DFT results

* gas-phase dissociation BMe(NMe2) → B(NMe2) + CH3: PBE0-D3(BJ)//ωB97X-D3(BJ) (remark: not checked against measurements) ΔE$_{diss}$(0 K) 3.15 eV
* loss of H$_{2}$O from GeCl$_{2}$(OH$_{2}$) to give GeCl$_{2}$ in the gas phase: CCSD(T)//ωB97X-D3(BJ) (remark: not checked against measurements) ΔE$_{diss}$(0 K) 0.49 eV
* gas-phase C$_{2}$F$_{3}$ fragmenting into C$_{2}$F$_{2}$ and atomic fluorine, parent molecule: trifluorovinyl radical: B2GP-PLYP-D3(BJ)//ωB97X-D3(BJ) (remark: not checked against measurements) ΔE$_{diss}$(0 K) 3.07 eV
* gas-phase dissociation AsH(NHMe)2 → AsH(NHMe) + NHMe: CCSD(T)//ωB97X-D3(BJ) (remark: not checked against measurements) ΔE$_{diss}$(0 K) 2.64 eV
* gas-phase dissociation MoOCl(NEtMe) → MoOCl + NEtMe: B2GP-PLYP-D3(BJ)//ωB97X-D3(BJ) (remark: not checked against measurements; a ground state's spin is unsure) ΔE$_{diss}$(0 K) 3.51 eV
* gas-phase dissociation GeH3(NHtBu) → GeH3 + NHtBu: PBE0-D3(BJ)//ωB97X-D3(BJ) (remark: not checked against measurements) ΔE$_{diss}$(0 K) 3.17 eV
* gas-phase dissociation W(CO)4(NCMe) → W(CO)3(NCMe) + CO, NCMe: acetonitrile: r2SCAN-D4//ωB97X-D3(BJ) (remark: not checked against measurements) ΔE$_{diss}$(0 K) 2.02 eV
* loss of OH from SnCl$_{2}$(OH)$_{2}$ to give SnCl$_{2}$(OH) in the gas phase: B2GP-PLYP-D3(BJ)//ωB97X-D3(BJ) (remark: not checked against measurements) ΔE$_{diss}$(0 K) 3.62 eV
* gas-phase SnO$_{2}$ fragmenting into SnO and atomic oxygen: r2SCAN-D4//ωB97X-D3(BJ) (remark: not checked against measurements) ΔE$_{diss}$(0 K) 2.61 eV
* gas-phase dissociation Ge2 → Ge + Ge, parent molecule: digermanium: r2SCAN-D4//ωB97X-D3(BJ) (remark: not checked against measurements; an atom's spin-orbit lowering may be too small) ΔE$_{diss}$(0 K) 2.96 eV
* gas-phase dissociation GeH2(vinyl) → GeH2 + C2H3: CCSD(T)//ωB97X-D3(BJ) (remark: not checked against measurements) ΔE$_{diss}$(0 K) 2.56 eV
* gas-phase diatomic CdCl dissociating to Cd + Cl: r2SCAN-D4//ωB97X-D3(BJ) (remark: not checked against measurements) ΔE$_{diss}$(0 K) 2.12 eV
* gas-phase YH$_{2}$ fragmenting into YH and atomic hydrogen: PBE0-D3(BJ)//ωB97X-D3(BJ) (remark: not checked against measurements) ΔE$_{diss}$(0 K) 2.71 eV
* gas-phase WFCl fragmenting into WCl and atomic fluorine: B2GP-PLYP-D3(BJ)//ωB97X-D3(BJ) (remark: not checked against measurements; includes a large, rough spin-orbit shift; a ground state's spin is unsure) ΔE$_{diss}$(0 K) 6.15 eV
* the gas-phase dissociation Sn(SiH3)4 → Sn(SiH3)3 + SiH3: CCSD(T)//ωB97X-D3(BJ) (remark: not checked against measurements) ΔE$_{diss}$(0 K) 2.74 eV
* gas-phase (CF$_{3}$)$_{2}$CHOH fragmenting into (CF$_{3}$)$_{2}$COH and atomic hydrogen, parent molecule: hexafluoroisopropanol: CCSD(T)//ωB97X-D3(BJ) (remark: not checked against measurements) ΔE$_{diss}$(0 K) 4.13 eV